DFT results

Q: What does HSE06 on r²SCAN geometries give for Sb-doped SiGe (F-43m, 7.3×10²⁰ cm⁻³, 3.12% of Si sites substituted) (ordered alloy, periodic array of neutral dopants, at the undoped r2SCAN lattice, no spin-orbit coupling) (remark: not checked against measurements)?
A: The rigid-band Fermi level above the CBM of the pristine host at the same electron density is 0.242 eV and the rigid-band density of states at the Fermi level of the undoped host at the same electron concentration is 4.8e+21 per eV per cm³.

Task: estimate the HSE06 on r²SCAN geometries result for Ti-substituted InGaZnO4 (R3m, 25% of the Zn sublattice, 3.1×10²¹ cm⁻³) (crystal with Ga and Zn in separate layers, periodic array of neutral dopants, at the undoped r2SCAN lattice, no spin-orbit coupling) (remark: not checked against measurements; the band is ill-defined, so it's taken as rigid; dopant states pin the Fermi level, so the carrier count is an estimate).
Answer: electron Fermi energy referenced to the conduction band edge 1.876 eV